Compound & Symmetry & System & Theory & Result \\
\hline
titanium(II) selenide (TiSe) & No. 62 & (001)-oriented surface, t$_{film}$ = 6.2 Å & GGA-PBEsol & surface energy per unit area 1.02 J/m2 \\
beta-digallium triselenide & - & (010)-oriented surface, t$_{film}$ = 5.8 Å & GGA-PBE & electron affinity (EA) 4.06 eV \\